Simulation summary

At the PBEsol level, CoCuFeNi [Pmm2, No. 25] (1/1 superlattice) shows a formation enthalpy of 0.07 eV atom⁻¹.

At the PBEsol level, ordered ZnS0.5Te0.5 [I-42d, No. 122] shows a formation enthalpy of -0.57 eV atom⁻¹.